DFT results

formula & space group & case & theory & result \\
\hline
L10 NiPt & - & As_Ni, dopant: As, 6.25% & GGA-PBEsol & lattice constant a 2.700 Å; lattice constant c 3.557 Å; mean distance from the doped site to its 12 nearest neighbours 2.672 Å; change in volume per atom 0.996 % \\
FrMnSb & P4/nmm & Si substituting for Sb, 1 in 8 & HSE06 hybrid DFT & calculated widest gap near the Fermi level 0.494 eV; calculated gap between filled and empty levels 0.306 eV; net spin moment of the cell 1 μB; largest spin moment on one atom 4.607 μB \\